Computed values

Co-doped Σ9 (114)[1-10] symmetric tilt grain boundary in fcc Rh, 0.82 solute atoms per nm²
functional: GGA-PBEsol
remark: the same calculation in r2SCAN missed its lab check
most negative segregation energy among the sites, from the most stable site in bulk Rh (negative = attractive): -0.18 eV